Calculated properties

PBEsol predicts that Zn2Co5Mn (No. 139) has an a of 3.989 Å, a lattice constant c of 11.18 Å, a density of 8.967 g cm⁻³, a mean NN distance of 2.416 Å and a closest atom–atom distance of 2.396 Å.
MACE-MPA-0 (machine-learned potential) gives the neutral selenium vacancy (site 3 of 3) in Sn3WS4Se4 (No. 8) (relative to the pure elements, supercell of 24 atoms) an E_f of 1.2 eV.
r2SCAN gives the RuTaZr (100) surface (No. 107) (film thickness 11.1 Å) a surface energy σ of 2.7 J/m2.
rev-vdW-DF2 predicts that Si substituting for Se in 1T-PtSe2 (P-3m1) (1 in 18) has a near-Fermi-level density of states (DOS, window half-width ≈ 0.4 eV) of 0.252 states/eV per atom.
PBEsol gives Li2MgZnN2 (R3m) a formation enthalpy of -0.5 eV atom⁻¹.
SevenNet-l3i5 (machine-learned potential) gives the neutral sulfur vacancy (site 7 of 7) in Sn4Pb4S7Se (No. 6) (relative to the pure elements, supercell of 32 atoms) an E_f of 1.7 eV.
HISS+SOC gives TiCs2F4Cl2 (No. 12) a calculated band gap E_g of 5.6 eV.
r2SCAN gives AlGa3O4 (C2) a K_0 of 108 GPa.
PBEsol gives AlWNb4 (No. 12) a mean atomic volume of 17 Å^3/atom.
HSE06 gives the CuLaGe2 (001) surface (No. 63) (film thickness 8.4 Å) a work function of 3.8 eV.
r2SCAN gives the (010) surface of CN (Pnnm) (13.2 Å film) (remark: doubtful) a work function of 4.5 eV.
HSE06 gives AlCa3Na3Sb4 (No. 186) a calculated maximum gap around the Fermi energy of 1.028 eV and a calculated energy gap between occupied and unoccupied states of 1.028 eV.
optB88-vdW predicts that a neutral Pd interstitial in La2PdCuGe2 (P-6m2) (24-atom cell) has a near-Fermi-level density of states (DOS, window half-width ≈ 0.4 eV) of 0.580 states/eV per atom.
SOGGA gives the neutral scandium self-interstitial in Ga5Cu6Sc3 (No. 12) (relative to the pure elements, supercell of 28 atoms) (remark: doubtful: it includes the strain energy of another functional's geometry) an E_f of 0.5 eV.
r2SCAN gives a (100)-oriented film of SnAg2 (~7 Å thick, outermost Sn replaced by In) a calculated band gap E_g of 0.0 eV.
HSE06 predicts that Re3PtFe4 (Fmm2) has a calculated band gap E_g of 0.0 eV.